First-principles data

- pristine Mo(110), surface Mo atom (bonded to 2 H and 10 Mo, and to P of the adsorbate; 0.1 Å above the adsorbate-free surface's top heavy atom) beside intact adsorbed PH3, surface concentration Γ = 0.89 nm⁻²: r2SCAN ΔSCF on r2SCAN+rVV10 geometries (remark: its lab check passed, but had no case like this; at best metastable, as a reacted form is lower) Mo 3d5/2 core-electron binding energy (CEBE) from E_F on a scale anchored to one measured line 227.71 eV, Mo 3d5/2 binding energy shift relative to the substrate peak -0.18 eV, initial-state Mo 3d5/2 chemical shift referenced to the substrate signal -0.05 eV, Mo 3d5/2 core-level shift from the substrate line (final-state part only) -0.13 eV